[DFT (PBEsol)] NiCoO2 in R-3m, No. 166, iron-for-cobalt substitution, 1 in 7: energy of substitution = -0.10 eV
[DFT (PBE)] elpasolite Rb2NaYF6, zirconium-for-yttrium substitution, 1 in 4: energy of substitution = 3.06 eV
[PBE+D3] La2AgCuSi2 in P-6m2, No. 187, indium-for-silver substitution, 1 in 4 (remark: doubtful: it includes the strain energy of another functional's geometry): energy of substitution = -0.24 eV
[DFT-LDA] W2Mo2S7Te in P3m1, No. 156, phosphorus-for-sulfur substitution (site 1 of 7), 1 in 21 (remark: doubtful: it includes the strain energy of another functional's geometry): energy of substitution = 1.70 eV
[r2SCAN meta-GGA] Ti3Ta3Al2C4 in P-3m1, No. 164, molybdenum-for-tantalum substitution (6-fold site), 1 in 12: energy of substitution = 1.27 eV
[PET-OMAD-S (machine-learned potential)] Ta3NbS8, selenium-for-sulfur substitution (next to 1 Nb and 2 Ta) in a sheet, 1 in 24: energy of substitution = 0.40 eV
[AM05] HfZrC2 in R-3m, No. 166, boron-for-carbon substitution, 1 in 14 (remark: doubtful: it includes the strain energy of another functional's geometry): energy of substitution = 1.07 eV
[DFT (PBE)] luzonite-type InGa3N4, zinc-for-indium substitution, 1 in 4: energy of substitution = 0.84 eV
[DFT-LDA] GeSi7 in R3m, No. 160, phosphorus-for-silicon substitution (site 6 of 7), 1 in 28 (remark: doubtful: it includes the strain energy of another functional's geometry): energy of substitution = 0.12 eV
[PW91] Sn4S7Se in R3m, No. 160, arsenic-for-sulfur substitution (site 2 of 3), 1 in 14 (remark: doubtful: it includes the strain energy of another functional's geometry): energy of substitution = 1.77 eV
[PET-OMat-S (machine-learned potential)] Ti3CN2 in C2/m, No. 12, manganese-for-titanium substitution (site 1 of 2), 1 in 15: energy of substitution = 3.00 eV
[MACE-MPA-0 (machine-learned potential)] Li3SbTe4 in P-43m, No. 215, phosphorus-for-tellurium substitution, 1 in 16: energy of substitution = 1.53 eV
[DFT (PBEsol)] GaAlPSb in R3m, No. 160, germanium-for-phosphorus substitution, 1 in 7: energy of substitution = 0.78 eV
[PET-OMAD-S (machine-learned potential)] In6P5Sb in P1, No. 1, silicon-for-phosphorus substitution (site 4 of 5), 1 in 15: energy of substitution = 1.32 eV
[MACE-MPA-0 (machine-learned potential)] ScCd3 in P6_3/mmc, No. 194, tungsten-for-scandium substitution, 1 in 6: energy of substitution = 3.57 eV
[DFT (PBE)] HfTa3C4 in Pm-3m, No. 221, nitrogen-for-carbon substitution (next to 6 Ta), 1 in 16 (remark: doubtful): energy of substitution = -0.90 eV
[DFT (PBE)] YCoGa5 in P4/mmm, No. 123, palladium-for-cobalt substitution, 1 in 4: energy of substitution = -0.37 eV
[r2SCAN meta-GGA] CoAg in R-3m, Cd substituting for Ag, 1 in 16 (remark: doubtful: it includes the strain energy of another functional's geometry): energy of substitution = -0.30 eV
[r2SCAN meta-GGA] Si3CO8 in C2, No. 5, aluminum-for-silicon substitution (site 2 of 2), 1 in 12 (remark: doubtful: it includes the strain energy of another functional's geometry): energy of substitution = 2.28 eV
[DFT (PBEsol)] SrCaZr2Al8 in R3m, Nb substituting for Zr (next to 12 Al, 1 Ca and 3 Zr), 1 in 8: energy of substitution = 1.02 eV
[DFT (PBEsol)] Ge7Si in R3, B substituting for Si, 1 in 4: energy of substitution = 0.62 eV
[MACE-MPA-0+D3(BJ) (machine-learned potential)] WMoS2Se2 in P3m1, No. 156, scandium-for-molybdenum substitution, 1 in 4: energy of substitution = -0.59 eV
[vdW-DF] ZrSnSe4 in P-3m1, No. 164, gallium-for-tin substitution, 1 in 4 (remark: doubtful: it includes the strain energy of another functional's geometry): energy of substitution = 0.47 eV
[TPSS] TiSiC2 in P3m1, No. 156, scandium-for-titanium substitution (site 1 of 3), 1 in 9 (remark: doubtful: it includes the strain energy of another functional's geometry): energy of substitution = 1.04 eV
[DFT (PBEsol)] In2GaAl3N6 in Cm, No. 8, carbon-for-nitrogen substitution (next to 3 Al and 1 In), 1 in 18: energy of substitution = 4.37 eV
[optB86b-vdW] AlB2-type yttrium diboride in P6/mmm, No. 191, zirconium-for-yttrium substitution, 1 in 8 (remark: doubtful: it includes the strain energy of another functional's geometry): energy of substitution = -0.99 eV
[DFT (PBE)] CoNiSi4 in P4/mmm, No. 123, silver-for-nickel substitution, 1 in 4: energy of substitution = 3.23 eV
[RPBE] YSc2N3 in C2/m, S substituting for N (site 1 of 2), 1 in 15 (remark: doubtful: it includes the strain energy of another functional's geometry): energy of substitution = 0.26 eV
[optB88-vdW] ZrMoN2 in P3m1, No. 156, lead-for-zirconium substitution, 1 in 9 (remark: doubtful: it includes the strain energy of another functional's geometry): energy of substitution = 4.87 eV
[PET-OMat-S (machine-learned potential)] A15 Nb3Ga in Pm-3n, No. 223, lead-for-gallium substitution, 1 in 8: energy of substitution = 1.14 eV
[PET-MAD-S 1.6 (machine-learned potential)] ZrSnTe4 in P-3m1, Nb substituting for Sn, 1 in 4 (remark: doubtful: it includes the strain energy of another functional's geometry): energy of substitution = -1.29 eV
[PET-OMat-S (machine-learned potential)] half-Heusler ScNiSb in F-43m, Co substituting for Ni, 1 in 8: energy of substitution = 0.42 eV